SevenNet-l3i5 (machine-learned potential) run on CdZnGe2Sb4 in I-4 finished: bulk modulus B = 36 GPa
DFT-PBEsol run on cubic RhSn2 in Fm-3m finished: bulk modulus B = 116 GPa
DFT-PBEsol run on rhombohedral In4BAs3Sb2 in R3m finished: bulk modulus B = 53 GPa
DFT-PBEsol run on triclinic AgAuHgSiSeTe3 in P1 finished: bulk modulus B = 36 GPa
DFT-PBEsol run on CsLiS in P-6m2 finished: bulk modulus B = 26 GPa
DFT-PBEsol run on monoclinic strontium metaniobate (SrNb2O6) in C2/m finished: bulk modulus B = 95 GPa
DFT-PBEsol run on orthorhombic Ti4Ru3Al in Pmmm finished: bulk modulus B = 200 GPa
PET-OMAD-S (machine-learned potential) run on orthorhombic GaAl2Sb3 in C222 finished: bulk modulus B = 48 GPa